Relaxed structures from a DFT study of an ordered alloy with Ta on 1 of 16 W sites in W (Im-3m); neutral W15Ta cell of symmetry Pm-3m, in tension along [100]

They can include metastable forms, forms that only their symmetry keeps from distorting, and reference structures, such as a clean host or a free molecule. Many lattices were held, and may come from another functional.

The crystal with its guest (W15Ta), relaxed in r2SCAN with the lattice free:
{"group": "Pm-3m", "cell": {"a": 6.348}, "sites": [["Ta", "1a", 0, 0, 0], ["W", "1b", 0.5, 0.5, 0.5], ["W", "3c", 0, 0.5, 0.5], ["W", "3d", 0, 0, 0.5], ["W", "8g", 0.2512, 0.2512, 0.2512]]}

The crystal with its guest (W15Ta), relaxed in r2SCAN with its tensile strain held at 1% and its other strains free:
{"group": "P4/mmm", "cell": {"a": 6.331, "c": 6.411}, "sites": [["Ta", "1a", 0, 0, 0], ["W", "1b", 0, 0, 0.5], ["W", "1c", 0.5, 0.5, 0], ["W", "1d", 0.5, 0.5, 0.5], ["W", "2e", 0, 0.5, 0.5], ["W", "2f", 0, 0.5, 0], ["W", "8r", 0.2512, 0.2512, 0.2513]]}

The crystal with its guest (W15Ta), relaxed in r2SCAN with its tensile strain held at 2.5% and its other strains free:
{"group": "P4/mmm", "cell": {"a": 6.307, "c": 6.506}, "sites": [["Ta", "1a", 0, 0, 0], ["W", "1b", 0, 0, 0.5], ["W", "1c", 0.5, 0.5, 0], ["W", "1d", 0.5, 0.5, 0.5], ["W", "2e", 0, 0.5, 0.5], ["W", "2f", 0, 0.5, 0], ["W", "8r", 0.2511, 0.2511, 0.2514]]}

The crystal with its guest (W15Ta), relaxed in r2SCAN with its tensile strain held at 5% and its other strains free:
{"group": "P4/mmm", "cell": {"a": 6.264, "c": 6.665}, "sites": [["Ta", "1a", 0, 0, 0], ["W", "1b", 0, 0, 0.5], ["W", "1c", 0.5, 0.5, 0], ["W", "1d", 0.5, 0.5, 0.5], ["W", "2e", 0, 0.5, 0.5], ["W", "2f", 0, 0.5, 0], ["W", "8r", 0.2511, 0.2511, 0.2516]]}

The crystal with its guest (W15Ta), relaxed in r2SCAN with its tensile strain held at 7.5% and its other strains free:
{"group": "P4/mmm", "cell": {"a": 6.221, "c": 6.824}, "sites": [["Ta", "1a", 0, 0, 0], ["W", "1b", 0, 0, 0.5], ["W", "1c", 0.5, 0.5, 0], ["W", "1d", 0.5, 0.5, 0.5], ["W", "2e", 0, 0.5, 0.5], ["W", "2f", 0, 0.5, 0], ["W", "8r", 0.2511, 0.2511, 0.2519]]}

The crystal with its guest (W15Ta), relaxed in r2SCAN with its tensile strain held at 10% and its other strains free:
{"group": "P4/mmm", "cell": {"a": 6.176, "c": 6.982}, "sites": [["Ta", "1a", 0, 0, 0], ["W", "1b", 0, 0, 0.5], ["W", "1c", 0.5, 0.5, 0], ["W", "1d", 0.5, 0.5, 0.5], ["W", "2e", 0, 0.5, 0.5], ["W", "2f", 0, 0.5, 0], ["W", "8r", 0.251, 0.251, 0.2522]]}

The crystal with its guest (W15Ta), relaxed in r2SCAN with its tensile strain held at 12.5% and its other strains free:
{"group": "P4/mmm", "cell": {"a": 6.125, "c": 7.141}, "sites": [["Ta", "1a", 0, 0, 0], ["W", "1b", 0, 0, 0.5], ["W", "1c", 0.5, 0.5, 0], ["W", "1d", 0.5, 0.5, 0.5], ["W", "2e", 0, 0.5, 0.5], ["W", "2f", 0, 0.5, 0], ["W", "8r", 0.2509, 0.2509, 0.253]]}

The crystal with its guest (W15Ta), relaxed in r2SCAN with its tensile strain held at 15% and its other strains free:
{"group": "P4/mmm", "cell": {"a": 6.073, "c": 7.3}, "sites": [["Ta", "1a", 0, 0, 0], ["W", "1b", 0, 0, 0.5], ["W", "1c", 0.5, 0.5, 0], ["W", "1d", 0.5, 0.5, 0.5], ["W", "2e", 0, 0.5, 0.5], ["W", "2f", 0, 0.5, 0], ["W", "8r", 0.2509, 0.2509, 0.2542]]}

The crystal with its guest (W15Ta), relaxed in r2SCAN with its tensile strain held at 20% and its other strains free:
{"group": "P4/mmm", "cell": {"a": 5.961, "c": 7.617}, "sites": [["Ta", "1a", 0, 0, 0], ["W", "1b", 0, 0, 0.5], ["W", "1c", 0.5, 0.5, 0], ["W", "1d", 0.5, 0.5, 0.5], ["W", "2e", 0, 0.5, 0.5], ["W", "2f", 0, 0.5, 0], ["W", "8r", 0.2511, 0.2511, 0.2582]]}

The crystal with its guest (W15Ta), relaxed in r2SCAN with its tensile strain held at 18.75% and its other strains free:
{"group": "P4/mmm", "cell": {"a": 5.992, "c": 7.538}, "sites": [["Ta", "1a", 0, 0, 0], ["W", "1b", 0, 0, 0.5], ["W", "1c", 0.5, 0.5, 0], ["W", "1d", 0.5, 0.5, 0.5], ["W", "2e", 0, 0.5, 0.5], ["W", "2f", 0, 0.5, 0], ["W", "8r", 0.2511, 0.2511, 0.2571]]}

The crystal with its guest (W15Ta), relaxed in r2SCAN with its tensile strain held at 17.5% and its other strains free:
{"group": "P4/mmm", "cell": {"a": 6.02, "c": 7.458}, "sites": [["Ta", "1a", 0, 0, 0], ["W", "1b", 0, 0, 0.5], ["W", "1c", 0.5, 0.5, 0], ["W", "1d", 0.5, 0.5, 0.5], ["W", "2e", 0, 0.5, 0.5], ["W", "2f", 0, 0.5, 0], ["W", "8r", 0.251, 0.251, 0.2564]]}

The crystal with its guest (W15Ta), relaxed in PBEsol with the lattice free:
{"group": "Pm-3m", "cell": {"a": 6.32}, "sites": [["Ta", "1a", 0, 0, 0], ["W", "1b", 0.5, 0.5, 0.5], ["W", "3c", 0, 0.5, 0.5], ["W", "3d", 0, 0, 0.5], ["W", "8g", 0.251, 0.251, 0.251]]}

The crystal with its guest (W15Ta), relaxed in PBEsol with its tensile strain held at 1% and its other strains free:
{"group": "P4/mmm", "cell": {"a": 6.303, "c": 6.384}, "sites": [["Ta", "1a", 0, 0, 0], ["W", "1b", 0, 0, 0.5], ["W", "1c", 0.5, 0.5, 0], ["W", "1d", 0.5, 0.5, 0.5], ["W", "2e", 0, 0.5, 0.5], ["W", "2f", 0, 0.5, 0], ["W", "8r", 0.251, 0.251, 0.2511]]}

The crystal with its guest (W15Ta), relaxed in PBEsol with its tensile strain held at 2.5% and its other strains free:
{"group": "P4/mmm", "cell": {"a": 6.277, "c": 6.478}, "sites": [["Ta", "1a", 0, 0, 0], ["W", "1b", 0, 0, 0.5], ["W", "1c", 0.5, 0.5, 0], ["W", "1d", 0.5, 0.5, 0.5], ["W", "2e", 0, 0.5, 0.5], ["W", "2f", 0, 0.5, 0], ["W", "8r", 0.251, 0.251, 0.2513]]}

The crystal with its guest (W15Ta), relaxed in PBEsol with its tensile strain held at 5% and its other strains free:
{"group": "P4/mmm", "cell": {"a": 6.235, "c": 6.636}, "sites": [["Ta", "1a", 0, 0, 0], ["W", "1b", 0, 0, 0.5], ["W", "1c", 0.5, 0.5, 0], ["W", "1d", 0.5, 0.5, 0.5], ["W", "2e", 0, 0.5, 0.5], ["W", "2f", 0, 0.5, 0], ["W", "8r", 0.251, 0.251, 0.2515]]}

The crystal with its guest (W15Ta), relaxed in PBEsol with its tensile strain held at 7.5% and its other strains free:
{"group": "P4/mmm", "cell": {"a": 6.191, "c": 6.795}, "sites": [["Ta", "1a", 0, 0, 0], ["W", "1b", 0, 0, 0.5], ["W", "1c", 0.5, 0.5, 0], ["W", "1d", 0.5, 0.5, 0.5], ["W", "2e", 0, 0.5, 0.5], ["W", "2f", 0, 0.5, 0], ["W", "8r", 0.2509, 0.2509, 0.2518]]}

The crystal with its guest (W15Ta), relaxed in PBEsol with its tensile strain held at 10% and its other strains free:
{"group": "P4/mmm", "cell": {"a": 6.144, "c": 6.953}, "sites": [["Ta", "1a", 0, 0, 0], ["W", "1b", 0, 0, 0.5], ["W", "1c", 0.5, 0.5, 0], ["W", "1d", 0.5, 0.5, 0.5], ["W", "2e", 0, 0.5, 0.5], ["W", "2f", 0, 0.5, 0], ["W", "8r", 0.2509, 0.2509, 0.2521]]}

The crystal with its guest (W15Ta), relaxed in PBEsol with its tensile strain held at 12.5% and its other strains free:
{"group": "P4/mmm", "cell": {"a": 6.092, "c": 7.111}, "sites": [["Ta", "1a", 0, 0, 0], ["W", "1b", 0, 0, 0.5], ["W", "1c", 0.5, 0.5, 0], ["W", "1d", 0.5, 0.5, 0.5], ["W", "2e", 0, 0.5, 0.5], ["W", "2f", 0, 0.5, 0], ["W", "8r", 0.2508, 0.2508, 0.2528]]}

The crystal with its guest (W15Ta), relaxed in PBEsol with its tensile strain held at 17.5% and its other strains free:
{"group": "P4/mmm", "cell": {"a": 5.982, "c": 7.427}, "sites": [["Ta", "1a", 0, 0, 0], ["W", "1b", 0, 0, 0.5], ["W", "1c", 0.5, 0.5, 0], ["W", "1d", 0.5, 0.5, 0.5], ["W", "2e", 0, 0.5, 0.5], ["W", "2f", 0, 0.5, 0], ["W", "8r", 0.251, 0.251, 0.2563]]}

The crystal with its guest (W15Ta), relaxed in PBEsol with its tensile strain held at 20% and its other strains free:
{"group": "P4/mmm", "cell": {"a": 5.915, "c": 7.585}, "sites": [["Ta", "1a", 0, 0, 0], ["W", "1b", 0, 0, 0.5], ["W", "1c", 0.5, 0.5, 0], ["W", "1d", 0.5, 0.5, 0.5], ["W", "2e", 0, 0.5, 0.5], ["W", "2f", 0, 0.5, 0], ["W", "8r", 0.2512, 0.2512, 0.257]]}

The crystal with its guest (W15Ta), relaxed in PBEsol with its tensile strain held at 15% and its other strains free:
{"group": "P4/mmm", "cell": {"a": 6.037, "c": 7.269}, "sites": [["Ta", "1a", 0, 0, 0], ["W", "1b", 0, 0, 0.5], ["W", "1c", 0.5, 0.5, 0], ["W", "1d", 0.5, 0.5, 0.5], ["W", "2e", 0, 0.5, 0.5], ["W", "2f", 0, 0.5, 0], ["W", "8r", 0.2509, 0.2509, 0.2546]]}

The crystal with its guest (W15Ta), relaxed in RPBE with the lattice free:
{"group": "Pm-3m", "cell": {"a": 6.406}, "sites": [["Ta", "1a", 0, 0, 0], ["W", "1b", 0.5, 0.5, 0.5], ["W", "3c", 0, 0.5, 0.5], ["W", "3d", 0, 0, 0.5], ["W", "8g", 0.2512, 0.2512, 0.2512]]}

The crystal with its guest (W15Ta), relaxed in RPBE with its tensile strain held at 1% and its other strains free:
{"group": "P4/mmm", "cell": {"a": 6.389, "c": 6.47}, "sites": [["Ta", "1a", 0, 0, 0], ["W", "1b", 0, 0, 0.5], ["W", "1c", 0.5, 0.5, 0], ["W", "1d", 0.5, 0.5, 0.5], ["W", "2e", 0, 0.5, 0.5], ["W", "2f", 0, 0.5, 0], ["W", "8r", 0.2511, 0.2511, 0.2513]]}

The crystal with its guest (W15Ta), relaxed in RPBE with its tensile strain held at 2.5% and its other strains free:
{"group": "P4/mmm", "cell": {"a": 6.363, "c": 6.566}, "sites": [["Ta", "1a", 0, 0, 0], ["W", "1b", 0, 0, 0.5], ["W", "1c", 0.5, 0.5, 0], ["W", "1d", 0.5, 0.5, 0.5], ["W", "2e", 0, 0.5, 0.5], ["W", "2f", 0, 0.5, 0], ["W", "8r", 0.2511, 0.2511, 0.2514]]}

The crystal with its guest (W15Ta), relaxed in RPBE with its tensile strain held at 5% and its other strains free:
{"group": "P4/mmm", "cell": {"a": 6.319, "c": 6.726}, "sites": [["Ta", "1a", 0, 0, 0], ["W", "1b", 0, 0, 0.5], ["W", "1c", 0.5, 0.5, 0], ["W", "1d", 0.5, 0.5, 0.5], ["W", "2e", 0, 0.5, 0.5], ["W", "2f", 0, 0.5, 0], ["W", "8r", 0.2511, 0.2511, 0.2516]]}

The crystal with its guest (W15Ta), relaxed in RPBE with its tensile strain held at 7.5% and its other strains free:
{"group": "P4/mmm", "cell": {"a": 6.275, "c": 6.886}, "sites": [["Ta", "1a", 0, 0, 0], ["W", "1b", 0, 0, 0.5], ["W", "1c", 0.5, 0.5, 0], ["W", "1d", 0.5, 0.5, 0.5], ["W", "2e", 0, 0.5, 0.5], ["W", "2f", 0, 0.5, 0], ["W", "8r", 0.251, 0.251, 0.2519]]}

The crystal with its guest (W15Ta), relaxed in RPBE with its tensile strain held at 10% and its other strains free:
{"group": "P4/mmm", "cell": {"a": 6.228, "c": 7.046}, "sites": [["Ta", "1a", 0, 0, 0], ["W", "1b", 0, 0, 0.5], ["W", "1c", 0.5, 0.5, 0], ["W", "1d", 0.5, 0.5, 0.5], ["W", "2e", 0, 0.5, 0.5], ["W", "2f", 0, 0.5, 0], ["W", "8r", 0.251, 0.251, 0.2523]]}

The crystal with its guest (W15Ta), relaxed in RPBE with its tensile strain held at 12.5% and its other strains free:
{"group": "P4/mmm", "cell": {"a": 6.175, "c": 7.207}, "sites": [["Ta", "1a", 0, 0, 0], ["W", "1b", 0, 0, 0.5], ["W", "1c", 0.5, 0.5, 0], ["W", "1d", 0.5, 0.5, 0.5], ["W", "2e", 0, 0.5, 0.5], ["W", "2f", 0, 0.5, 0], ["W", "8r", 0.2509, 0.2509, 0.2531]]}

The crystal with its guest (W15Ta), relaxed in RPBE with its tensile strain held at 17.5% and its other strains free:
{"group": "P4/mmm", "cell": {"a": 6.068, "c": 7.527}, "sites": [["Ta", "1a", 0, 0, 0], ["W", "1b", 0, 0, 0.5], ["W", "1c", 0.5, 0.5, 0], ["W", "1d", 0.5, 0.5, 0.5], ["W", "2e", 0, 0.5, 0.5], ["W", "2f", 0, 0.5, 0], ["W", "8r", 0.2511, 0.2511, 0.2567]]}

The crystal with its guest (W15Ta), relaxed in RPBE with its tensile strain held at 20% and its other strains free:
{"group": "P4/mmm", "cell": {"a": 6.002, "c": 7.687}, "sites": [["Ta", "1a", 0, 0, 0], ["W", "1b", 0, 0, 0.5], ["W", "1c", 0.5, 0.5, 0], ["W", "1d", 0.5, 0.5, 0.5], ["W", "2e", 0, 0.5, 0.5], ["W", "2f", 0, 0.5, 0], ["W", "8r", 0.2512, 0.2512, 0.2576]]}

The crystal with its guest (W15Ta), relaxed in RPBE with its tensile strain held at 15% and its other strains free:
{"group": "P4/mmm", "cell": {"a": 6.122, "c": 7.367}, "sites": [["Ta", "1a", 0, 0, 0], ["W", "1b", 0, 0, 0.5], ["W", "1c", 0.5, 0.5, 0], ["W", "1d", 0.5, 0.5, 0.5], ["W", "2e", 0, 0.5, 0.5], ["W", "2f", 0, 0.5, 0], ["W", "8r", 0.251, 0.251, 0.2548]]}
